compound; space group; system; method; remark; result
Hf2TiSiC4; P3m1; (11-20) surface, 8.5 Å film; vdW-DF3-opt1; -; ionization energy 3.82 eV
YZnIn6; P4/mmm; Sn atom occupying an In lattice site (SnIn) (site 1 of 2), 1/24 substitution; OFR2; -; N(E) within ~0.4 eV of EF 0.488 states/eV per atom
Sr3Cu4As4; P-3m1; Ba atom occupying a Sr lattice site (BaSr) (site 2 of 2), 1/9 substitution; GGA-PBEsol; -; energy of substitution 0.24 eV
NiAgCu2; I4/mmm; (100) surface, 7.5 Å thick; LDA; doubtful; N(E) within ~0.2 eV of EF 0.604 states/eV per atom
TaTi3Mo5; Cm; -; PET-OMat-S (machine-learned potential); -; bulk modulus K 180 GPa
In3AsSb2; P1; neutral In vacancy (VIn) (next to 1 As, 2 In and 3 Sb), 36-atom supercell, referenced to the pure elements; r²SCAN; doubtful: it includes the strain energy of another functional's geometry; formation enthalpy 0.07 eV
VAlO3; P21/m; -; GGA-PBEsol; not the ground state; largest local magnetic moment (spin contribution) 1.623 μB
Y2IrNi3; R-3m; neutral Ni vacancy, 24-atom cell; GGA-PBEsol; -; N(E) within ~0.4 eV of EF 0.823 states/eV per atom
Ta4NbW11; P-4m2; neutral W vacancy (VW) (site 3 of 7), periodic cell with 32 atoms; SG4; -; N(E) within ~0.4 eV of EF 0.591 states/eV per atom
Sn2CdTeS2; Cmcm; -; r²SCAN+SOC; doubtful: the cell and its end members may not have kept one structure; mixing energy relative to Sn2CdS3 and Sn2CdTe3 in the I4/mmm structure 57.93 meV atom⁻¹
Ni2CuAl2; R3m; (11-20) surface, 8.0 Å thick; HSE03; -; N(E) within ~0.2 eV of EF 0.380 states/eV per atom
Ag2SnSe3; Cmc21; (010) surface, 3.7 Å thick; HSE06; -; E_vac − E_CBM 3.93 eV
Cs2AgCuBr6; I4/mmm; (100) surface, 7.4 Å thick; HISS+SOC; -; ionization energy 7.28 eV
Zn7S5SeTe; R3m; neutral Zn vacancy (VZn) (site 1 of 7), 42-atom supercell, referenced to the pure elements; r²SCAN+D3(BJ); doubtful: it includes the strain energy of another functional's geometry; formation enthalpy 3.67 eV
Zr3TiN; C2/m; -; GGA-PBEsol; -; ΔEf -0.80 eV atom⁻¹
Mg4Ag4Bi3Sb; I4mm; -; OFR2; doubtful: it includes the strain energy of another functional's geometry; ΔEf -0.13 eV atom⁻¹